DFT results

At the RPBE level, diffusion of the interstitial C along the Σ11 (113)[1-10] symmetric tilt grain boundary in L12 Al3Sc (remark: not checked against measurements) shows a migration activation energy Ea,m parallel to [1-10] of 0.95 eV, a migration activation energy Ea,m parallel to [33-2] of 1.60 eV, an excess migration barrier over bulk for the easiest direction of -0.80 eV and a migration barrier in the easiest direction minus the bulk's, plus the segregation energy of -1.17 eV. According to DFT-PBEsol, migration of the complex of substitutional P and a vacancy on Ru sites along the Σ3 (111) symmetric tilt grain boundary about [1-10] in CsCl-structured RuAl (remark: not checked against measurements; the defect's lowest form includes an antisite, and might come apart; a path might leave an antisite behind) has a migration activation energy Ea,m parallel to [1-10] of 2.32 eV and a migration activation energy Ea,m parallel to [11-2] of 2.32 eV. At the RPBE on r2SCAN geometries level, Ir migration by the vacancy mechanism in AuAl2 (Fm-3m) (on Al's site, paired with a vacancy of Al) (remark: not checked against measurements; activation energies built on it missed their lab check) shows a 3D migration barrier of 1.88 eV and an energy of the highest solute–vacancy exchange transition state above the lowest-energy solute–vacancy pair of 1.93 eV. At the PBEsol on r2SCAN geometries level, Rh migration by the vacancy mechanism in TaN (P-6m2) (on Ta's site, paired with a vacancy of Ta) (remark: not checked against measurements; activation energies built on it missed their lab check) shows an in-plane migration barrier, (001) plane of 3.74 eV, an upper bound on the 3D migration barrier of 4.32 eV and an energy of the highest solute–vacancy exchange transition state above the lowest-energy solute–vacancy pair of 3.12 eV. At the DFT-PBEsol level, vacancy-assisted diffusion of substitutional selenium on arsenic sites in CuAu-I ordered In0.5Ga0.5As (P-4m2) (an ordered alloy, path: the lowest for long-range travel within one plane, charge +2) (remark: the pair may not be bound; not checked against measurements) shows an activation barrier for hopping of 2.11 eV. According to DFT-PBEsol, vacancy-assisted diffusion of substitutional copper on zirconium sites in cubic ZrN (path: the lowest for long-range travel) (remark: not checked against measurements) has an activation barrier for hopping of 3.13 eV, an activation volume for migration (positive when the barrier increases with pressure) of 2.1 Å3, a dE_m/dε for in-plane biaxial strain, (001) plane (ε > 0 in tension, min. over orientations) of -102 meV/%, a dE_m/dε for in-plane biaxial strain, (001) plane (ε > 0 in tension, max. over orientations) of -26 meV/%, a (∂Em/∂ε)_min over orientations, uniaxial stress along [100], tension positive of -51 meV/% and a maximum strain derivative of the migration barrier over orientations, uniaxial stress along [100] (tensile strain positive) of 13 meV/%. According to DFT (r2SCAN), Y migration by the vacancy mechanism in ZrB2 (P6/mmm) (on Zr's site, paired with a vacancy of Zr) (remark: not checked against measurements; activation energies built on it missed their lab check) has an in-plane migration barrier, (001) plane of 5.96 eV, an upper bound on the 3D migration barrier of 8.80 eV and an energy of the highest solute–vacancy exchange transition state above the lowest-energy solute–vacancy pair of 4.76 eV. According to optB86b-vdW on r2SCAN geometries, Fe migration by the interstitial mechanism in V2AlC (P63/mmc) (remark: not checked against measurements) has an in-plane migration barrier, (001) plane of 0.25 eV, an upper bound on the 3D migration barrier of 4.33 eV and a transition-state solution energy of Fe, highest saddle, vs. elemental bulk Fe of 3.02 eV. According to PBEsol on r2SCAN geometries, vacancy-mediated migration of ruthenium in niobium silicide NbSi2 (P6_222) (on the Nb sublattice, in a pair with one Nb vacancy) (remark: not checked against measurements; an upper bound; activation energies built on it missed their lab check) has an energy barrier for migration parallel to [001] of 5.16 eV, an upper bound on the 3D migration barrier of 5.50 eV and an energy of the highest solute–vacancy exchange transition state above the lowest-energy solute–vacancy pair of 4.32 eV. According to DFT-PBEsol, vacancy-assisted diffusion of substitutional scandium on yttrium sites in cubic Y2O3 (path: the lowest for long-range travel, charge -3) (remark: not checked against measurements) has an activation barrier for hopping of 2.59 eV. According to RPBE on r2SCAN geometries, germanium hopping between interstitial positions in niobium carbide NbC (Fm-3m) (remark: not checked against measurements; the ideal crystal is unstable in this method) has a 3D migration barrier of 3.38 eV, a transition-state solution energy of Ge, highest saddle, vs. elemental bulk Ge of 10.97 eV, a true interstitial energy above the ground-state configuration on a host lattice site of 1.16 eV and an Em for the direct interstitial mechanism, solute never residing on a host site of 2.22 eV. According to optB86b-vdW on r2SCAN geometries, vacancy-mediated migration of iron in zirconium carbide ZrC (Fm-3m) (on the C sublattice, in a pair with one C vacancy) (remark: not checked against measurements; activation energies built on it missed their lab check) has a 3D migration barrier of 2.11 eV and an energy of the highest solute–vacancy exchange transition state above the lowest-energy solute–vacancy pair of 0.19 eV. According to hybrid DFT (HSE06), molybdenum hopping between interstitial positions in zincblende GaAs (path: the lowest for long-range travel, charge +2) (remark: a change of spin could lower the barrier) has an activation barrier for hopping of 1.48 eV. At the DFT-PBEsol level, vanadium hopping between interstitial positions in calcium fluoride CaF2 (Fm-3m) (path: the lowest for long-range travel, charge +2) (remark: depends on the cell's size; not checked against measurements) shows an activation barrier for hopping of 2.34 eV and an activation volume for migration (positive when the barrier increases with pressure) of 12.8 Å3. At the PBEsol on r2SCAN geometries level, vacancy-mediated migration of yttrium in ruthenium silicide RuSi (Pm-3m) (on the Si sublattice, in a pair with one Si vacancy) (remark: not checked against measurements; activation energies built on it missed their lab check) shows a 3D migration barrier of 2.55 eV and an energy of the highest solute–vacancy exchange transition state above the lowest-energy solute–vacancy pair of 2.55 eV. According to DFT (r2SCAN), vacancy-assisted diffusion of substitutional palladium on niobium sites in bcc Nb (path: the lowest for long-range travel) (remark: an unconfirmed saddle) has an activation barrier for hopping of 1.13 eV.